First-principles data

aniline adsorbed on AlN(10-10), with one F on each top Al and one H on each top N, coverage 1.08 per nm², intact by r2SCAN+rVV10 → deformation energy of the surface 0.11 eV, deformation energy of the adsorbate 0.02 eV, interaction energy of the deformed adsorbate and surface -1.00 eV, nonlocal dispersion term of the adsorption energy -0.37 eV
ZrCl4 adsorbed on α-cristobalite SiO2(101) with 4.9 Si-H per nm², coverage 0.61 per nm², intact by r2SCAN+rVV10 → deformation energy of the surface 0.09 eV, deformation energy of the adsorbate 0.32 eV, interaction energy of the deformed adsorbate and surface -0.81 eV, nonlocal dispersion term of the adsorption energy -0.36 eV, zero-point energy change on adsorption 0.02 eV, highest harmonic wavenumber of the adsorbate 409 cm-1
H2O2 adsorbed on amorphous HfO2 with 6.7 F per nm², coverage 0.84 per nm², intact by r2SCAN+rVV10 (remark: one small patch, and a learned potential made the glass; the surface is metastable, as it has a lower form; a bond of the surface opens) → deformation energy of the surface 0.55 eV, deformation energy of the adsorbate 0.03 eV, interaction energy of the deformed adsorbate and surface -1.91 eV, nonlocal dispersion term of the adsorption energy -0.20 eV, zero-point energy change on adsorption 0.10 eV, highest harmonic wavenumber of the adsorbate 3716 cm-1
hexafluoroacetylacetone (enol form) adsorbed on clean GaN(10-10), coverage 1.01 per nm², intact by r2SCAN+rVV10 (remark: at best metastable, as a reacted form is lower in r2SCAN+rVV10) → deformation energy of the surface 0.87 eV, deformation energy of the adsorbate 3.05 eV, interaction energy of the deformed adsorbate and surface -6.71 eV, nonlocal dispersion term of the adsorption energy -0.66 eV
NMe3 adsorbed on bare monoclinic ZrO2(-111), coverage 0.75 per nm², intact by r2SCAN+rVV10 → deformation energy of the surface 0.27 eV, deformation energy of the adsorbate 0.06 eV, interaction energy of the deformed adsorbate and surface -1.79 eV, nonlocal dispersion term of the adsorption energy -0.44 eV
tBuNH2 adsorbed on Si(111), with one H on each top Si atom, coverage 0.87 per nm², intact by r2SCAN+rVV10 → deformation energy of the surface 0.01 eV, deformation energy of the adsorbate 0.00 eV, interaction energy of the deformed adsorbate and surface -0.26 eV, nonlocal dispersion term of the adsorption energy -0.20 eV
NF3 adsorption complex on clean Al(111), coverage 0.91 per nm², intact by r2SCAN+rVV10 (remark: at best metastable, as a reacted form is lower in r2SCAN+rVV10) → deformation energy of the surface 0.00 eV, deformation energy of the adsorbate 0.00 eV, interaction energy of the deformed adsorbate and surface -0.15 eV, nonlocal dispersion term of the adsorption energy -0.11 eV, zero-point energy change on adsorption 0.00 eV, highest harmonic wavenumber of the adsorbate 1035 cm-1
AlEt3 adsorbed on hydroxylated wurtzite ZnO(0001), with 5.6 bridging OH per nm², coverage 0.92 per nm², intact by r2SCAN+rVV10 (remark: the slab has an unscreened polarization field; at best metastable, as a reacted form is lower in r2SCAN+rVV10; a bond of the surface opens) → deformation energy of the surface 0.90 eV, deformation energy of the adsorbate 0.78 eV, interaction energy of the deformed adsorbate and surface -4.41 eV, nonlocal dispersion term of the adsorption energy -0.57 eV
Hf(NMe2)4 adsorbed on bare tetragonal SrTiO3(001), SrO-ended, coverage 0.83 per nm², intact by r2SCAN+rVV10 (remark: the real surface's reconstruction is left out) → deformation energy of the surface 0.92 eV, deformation energy of the adsorbate 3.10 eV, interaction energy of the deformed adsorbate and surface -6.97 eV, nonlocal dispersion term of the adsorption energy -0.94 eV
B2H6 on the fluorinated anatase TiO2(101) surface, terminal F 5.2 nm⁻², bridging F 5.2 nm⁻², coverage 0.86 per nm², intact by r2SCAN+rVV10 → deformation energy of the surface 0.00 eV, deformation energy of the adsorbate 0.00 eV, interaction energy of the deformed adsorbate and surface -0.23 eV, nonlocal dispersion term of the adsorption energy -0.16 eV
atomic N adsorbed on chlorinated α-Al2O3(0001), with 5.1 terminal Cl and 5.1 bridging OH per nm², coverage 0.73 per nm² by r2SCAN+rVV10 (remark: at best metastable, as a reacted form is lower in r2SCAN+rVV10) → deformation energy of the surface 0.07 eV, interaction energy of the deformed adsorbate and surface -0.15 eV, nonlocal dispersion term of the adsorption energy -0.11 eV, zero-point energy change on adsorption 0.02 eV, highest harmonic wavenumber of the adsorbate 144 cm-1
Ru(EtCp)2 adsorbed on θ-TaN(0001), with a full layer of NH in the places of the next N, coverage 1.12 per nm², intact by r2SCAN+rVV10 (remark: an idealized termination) → deformation energy of the surface 0.04 eV, deformation energy of the adsorbate 0.01 eV, interaction energy of the deformed adsorbate and surface -0.97 eV, nonlocal dispersion term of the adsorption energy -0.82 eV
GaMe3 adsorbed on bare Ge(111), with adatoms and rest atoms (2×2), coverage 0.60 per nm², intact by r2SCAN+rVV10 (remark: at best metastable, as a reacted form is lower in r2SCAN+rVV10) → deformation energy of the surface 0.06 eV, deformation energy of the adsorbate 0.29 eV, interaction energy of the deformed adsorbate and surface -1.20 eV, nonlocal dispersion term of the adsorption energy -0.31 eV